DFT results

compound	symmetry	system	method	remark	γ_surf [J/m2]
Co2IrNi	#47	(1 1 0) slab, 4.2 Å thick film	DFT (PBE)	not the ground state	1.98
L11 PtAg	R-3m	(10-10) surface, 6.5 Å film	PET-MAD-S 1.6 (machine-learned potential)	-	1.52
Pb4Pt	#68	(0 0 1) slab, 6.7 Å thick film	DFT (PBEsol)	-	0.62
HgZn3S4	P3m1	(11-20) surface, 5.8 Å film	PET-OMAD-S (machine-learned potential)	-	0.37